{"formula": "ScPt(110) (Pm3̄m)/CaSnF₆(011̄2) (R3̄) junction", "xc": "r2SCAN+rVV10", "minimum distance across the interface d_min [Å]": 1.98, "interface dipole (ID) [eV]": -0.332}
{"formula": "MoO₃(100) (Pnma)/TlBr(110) (Pm3̄m) interface", "xc": "r2SCAN+rVV10 with HSE06 band edges", "valence-band offset (film minus the substrate) [eV]": -3.16, "conduction-band offset (film minus the substrate) [eV]": -1.81}